{"compound": "reaction Pt(CH2CHCH2)2* → Pt(CH2CHCH2)* + CH2CHCH2* on Si-terminated PtSi(011) (axes b < a < c) precovered with 3.8 CH2CHCH2 per nm²", "system": "1.58 nm² cell", "method": "harmonic transition-state theory on optB88-vdW//rev-vdW-DF2", "remark": "the same calculation in rev-vdW-DF2 missed its lab check on clean surfaces' barriers; the layer rearranges into a higher form than its reference, and a lower one may exist; no saddle, and the path may rise further; may be too fast, as any rise to the separated fragments isn't counted", "decadic logarithm of the forward rate coefficient in s⁻¹ at 200 °C": 10.0, "decadic logarithm of the forward rate coefficient in s⁻¹ at 300 °C": 10.6, "decadic logarithm of the forward rate coefficient in s⁻¹ at 400 °C": 11.0}
{"compound": "gas-phase dissociative electron attachment e⁻ + As(SMe)3 → As(SMe)2 + SMe⁻", "method": "ωB97M-V//ωB97X-D3(BJ)", "remark": "not checked against measurements", "Eth (thermochemical, 0 K) [eV]": 0.63}
{"compound": "bare β-Ga2O3(010)", "system": "C atom (bonded to 2 C and O) of intact adsorbed hexafluoroacetylacetone (enol), coverage 0.73 per nm²", "method": "r2SCAN ΔSCF on r2SCAN+rVV10 geometries", "remark": "not checked against measurements; the surface is metastable, as it has a lower form; at best metastable, as a reacted form is lower; a bond of the surface opens", "C 1s core-level shift vs. gas-phase hexafluoroacetylacetone (reference C bonded to O and 2 C, 1.31, 1.36 and 1.52 Å from its non-H neighbours) [eV]": -1.36, "initial-state part of the C 1s shift (relative to C bonded to O and 2 C in gaseous Hhfac, 1.31, 1.36 and 1.52 Å from its heavy neighbours) [eV]": -0.22, "final-state (screening) part of the C 1s shift (relative to C bonded to O and 2 C in gaseous Hhfac, 1.31, 1.36 and 1.52 Å from its heavy neighbours) [eV]": -1.14}
{"compound": "hydroxyl-terminated monoclinic HfO2(-111) (2.3 terminal + 2.3 bridging OH per nm²)", "system": "ordered monolayer of the aminosilane C8H21NSi (O-H* + R-SiMe2(NMe2) → O-SiMe2R* + HNMe2, R = butyl), 2.29 molecules per nm², 1 per cell", "method": "optB88-vdW on rev-vdW-DF2 geometries", "remark": "not checked against measurements", "reaction energy per molecule relative to the uncoated surface and gas-phase molecules (negative = favorable) [eV]": -1.42}
{"compound": "AlN", "system": "P_Al, net spin 0 μB at charge +2 and 1 μB at charge +1", "method": "DD-r2SCAN", "remark": "one charge is never the lowest (negative U); such values missed their lab check", "optical ionization energy (vertical) for electron detrapping from charge +1 [eV]": 3.46, "vertical emission energy for radiative hole capture at charge state +1 [eV]": 3.19}
{"compound": "α-Al2O3", "space_group": "R-3c", "system": "C_Al-Ca_Al complex, charge -3, spin 1/2, about C1 symmetry, nucleus: Al with 3 O at 1.77 to 1.86 Å and 1 C at 2.04 Å, 2.04 Å from the atom with the most spin", "method": "DD-PBE0 on HSE06 geometries", "remark": "the isotropic part lacks core polarization", "²⁷Al Fermi contact coupling A_iso [MHz]": 21.8, "²⁷Al dipolar hyperfine coupling b (A∥ = a_iso + 2b) [MHz]": 3.74}
{"compound": "CF2C(O)CHC(CF3)O* on Al/Cu-terminated θ-CuAl2(101)", "method": "r2SCAN+rVV10//rev-vdW-DF2", "remark": "the same calculation in rev-vdW-DF2 missed its lab check", "energy of formation from H2O(g), CH4(g), HF(g) and H2(g) [eV]": 8.59}
{"compound": "gaseous Co(SiH3)(CO)3", "system": "name: tricarbonyl(silyl)cobalt", "method": "binary-encounter-Bethe (BEB) theory on G0W0 levels//ωB97X-D3(BJ)", "remark": "not checked against measurements", "peak electron-impact total ionization cross section (TICS) [Å²]": 17.0, "electron energy at the ionization cross section maximum [eV]": 92}